Calculated properties

## normal spinel MgAl2O4, interstitial Ar atom
r2SCAN meta-GGA results
remark: the guest may have taken a host atom's site; this charge state isn't settled
Bader charge of the Ar atom (defect charge +3): -0.08 e